compound	system	functional	remark	thermochemical threshold at 0 K [eV]
gas-phase negative ion formation via e⁻ + C6F14 → CF3CF2CFCF2CF2CF3⁻ + F	parent molecule: perfluorohexane	ωB97M-V//ωB97X-D3(BJ)	not checked against measurements	1.96